First-principles data

We ran HSE06 on r2SCAN geometries on an O atom (bonded to 1 In, 2 Ga and 1 Zn; to 2 Ga and 1 Zn without the defect; 3.69 Å from the defect) at an O vacancy holding one H (charge -1; as H on metal; the missing O was bonded to 1 Ga and 3 Zn; nearest metals Ga at 1.7 Å, Zn at 1.8 Å, Zn at 2.1 Å, Ga at 3.7 Å and In at 3.7 Å) in a-InGaZnO4 (low density, 4.75 g/cc) (remark: such values missed their lab check; a learned potential made the glass; it may ionize in a larger cell; metals trap two of the electrons, and in HSE06 such forms are almost never as stable as charge +1) and found that its ¹⁷O quadrupole coupling constant (C_Q) is -3.60 MHz.